First-principles data

[ωB97M-V//PBE0-D3(BJ)] the gas-phase reaction Al(CH3CH(CH2)CH3)2(Me-amd) → Al(CH3CH(CH2)CH3)(Me-amd)(CH2) + CH3CHCH3, Me-amd: N,N'-dimethylacetamidinate (remark: not checked against measurements): reaction enthalpy at 298 K = 343.6 kJ mol⁻¹
[a collision-limit estimate on r2SCAN-D4//PBE0-D3(BJ)] gas-phase reaction ZrMe(NMe2)3 → ZrMe(NMe2)2 + NMe2 (remark: not checked against measurements): maximum possible log10 k∞ at 200 °C, k∞ in s⁻¹ = -18.4, maximum possible log10 k∞ at 300 °C, k∞ in s⁻¹ = -11.6, maximum possible log10 k∞ at 400 °C, k∞ in s⁻¹ = -6.9
[r2SCAN] Cl substituting for Ru at the Σ9 (221)[1-10] symmetric tilt grain boundary in CsCl-type RuAl, one solute atom per 0.80 nm² (remark: not checked against measurements; the solute relaxes over 1 Å off that site): E_seg at the most stable segregation site, relative to a substitutional site in bulk RuAl (negative if bound) = -1.84 eV
[r2SCAN+rVV10//rev-vdW-DF2] C₆H₆/TiN(100) with mixed N/Ti termination (remark: the same calculation in rev-vdW-DF2 missed its lab check on binding energies): harmonic Gibbs free energy of adsorption at 10 Pa and 200 °C = 0.34 eV, harmonic Gibbs free energy of adsorption at 10 Pa and 300 °C = 0.56 eV, harmonic Gibbs free energy of adsorption at 10 Pa and 400 °C = 0.78 eV
[HISS] AlN, Sn(Al) defect, spin magnetic moments of 0 and 1 μB in charge states +1 and 0, respectively (remark: one charge is never the lowest (negative U); such barriers missed their lab check, and real ones can be far lower): non-radiative electron-capture barrier by Marcus theory, starting from charge state +1 = 0.00 eV
[optB88-vdW//rev-vdW-DF2] reaction AlCpCl2* → AlCl2* + (Cp)* on Al/Sc-terminated Al3Sc(111) (remark: the same calculation in rev-vdW-DF2 missed its lab check; the surface itself rearranges; no saddle, as the path falls straight to the products): energy barrier of the proposed pathway from the adsorbed reactant = 0.07 eV, barrier along the proposed path, relative to the gas-phase reactant = -1.97 eV
[rev-vdW-DF2] Ir(cyclo[C(CHCH3)CHCHCHCH])(cod) adsorbed on Ir(211), cod: 1,5-cyclooctadiene: net charge of the adsorbed species by Bader analysis = -0.24 e, adsorbate-induced work function change, one adsorbate per 1.82 nm² = -1.06 eV, upper end of the adsorbate's harmonic vibrational spectrum = 3123 cm^-1
[LAK on r2SCAN geometries] a-GaZnO (Ga:Zn = 1:5), Zn atom (bonded to 4 O at 1.92 to 1.99 Å), quenched, defect-free, sample ID 1 (remark: such values missed their lab check; a learned potential made the glass): nuclear quadrupole coupling constant C_Q of ⁶⁷Zn = 15.6 MHz